formula; space group; case; method; bond distance r_B–As (bond with the largest elongation, ε_biaxial = 0%) [angstrom]; bond distance r_B–As (bond with the largest elongation, ε_biaxial = 0.8%) [angstrom]; bond distance r_B–As (bond with the largest elongation, ε_biaxial = 2%) [angstrom]; bond distance r_B–As (bond with the largest elongation, ε_biaxial = 4%) [angstrom]; bond distance r_B–As (bond with the largest elongation, ε_biaxial = 6%) [angstrom]; bond distance r_B–As (bond with the largest elongation, ε_biaxial = 8%) [angstrom]
cubic As1 B1; F-43m, No. 216; biaxial tension, ε_xx = ε_yy, σ_zz = 0, z ⊥ (111); r²SCAN; 2.072; 2.085; 2.105; 2.139; 2.174; 2.209